PBEsol+DMFT run on Ti3CoS6 in R-3 finished: max. long-lived d moment (PM state) = 0.942 μ_B, max. instantaneous d moment = 1.602 μ_B
PBEsol+DMFT run on Cl4MoOTl in C2, monoclinic finished: max. long-lived d moment (PM state) = 0.897 μ_B, max. instantaneous d moment = 1.716 μ_B
PBEsol+DMFT run on full-Heusler AlCo2Mn, substitutional Zn impurity at the Co site (Zn_Co), on 1 of 16 sublattice sites finished: max. long-lived d moment (PM state) = 3.198 μ_B, max. instantaneous d moment = 3.428 μ_B
PBEsol+DMFT run on ordered Fe3Ge0.5Si0.5 in P4/mmm, tetragonal, neutral Ge vacancy (V_Ge), 32-atom simulation cell finished: max. long-lived d moment (PM state) = 1.709 μ_B, max. instantaneous d moment = 2.274 μ_B
PBEsol+DMFT run on Al8FeRh2, thin (001)-oriented layer, about 11 Å thick, orientation given in the ordered crystal's axes, with gallium in place of the outermost aluminum finished: max. long-lived d moment (PM state) = 0.609 μ_B, max. instantaneous d moment = 1.810 μ_B, quasiparticle mass renormalization = 1.452
PBEsol+DMFT run on LiO6Si2V clinopyroxene in C2/c, monoclinic finished: max. long-lived d moment (PM state) = 1.968 μ_B, max. instantaneous d moment = 2.147 μ_B
PBEsol+DMFT run on FePt2Ni6 in C2/m finished: max. long-lived d moment (PM state) = 2.637 μ_B, max. instantaneous d moment = 2.832 μ_B
PBEsol+DMFT run on Cr3Mo2N4Ta3 in P4mm, tetragonal, neutral Ta vacancy (V_Ta) (site 3 of 3), 48-atom simulation cell finished: max. long-lived d moment (PM state) = 2.276 μ_B, max. instantaneous d moment = 2.785 μ_B